First-principles data

[PBE] Li1 Na1 Nb2 Se6 [R32], under 6 GPa (remark: doubtful): density of states within about 0.2 eV of the Fermi energy = 0.187 states/eV per atom
[PBEsol] Ge1 O6 Pb1 Zn2 [R3]: CBM effective mass = 0.15 mₑ
[r2SCAN] tetragonal SnTiO3 [P4mm]: hole effective mass (harmonic mean over directions) = 0.483 mₑ
[MACE-MPA-0 (machine-learned potential)] Bi1 Fe1 O6 Pb1 Ti1 [Imm2], ε_biax = -1% in the (100) plane: volume per atom = 14 Å³/atom
[r2SCAN] Ga1 In2 Sb3 [Imm2]: formation energy per atom = -0.2 eV atom⁻¹
[PBEsol] Ge1 O6 Sr2 Zr1 [Fm-3m]: softest optical mode frequency at q = 0 (negative if unstable) = -103.1 cm-1, mean high-frequency relative permittivity = 4.444
[PBE] SrPbF4 [R-3m]: volume per atom = 17 Å³/atom
[SevenNet-0 (machine-learned potential)] Mg2 O6 Si1 Ti1 [R3] (remark: without LO-TO splitting): top zone-centre optical mode = 715 cm-1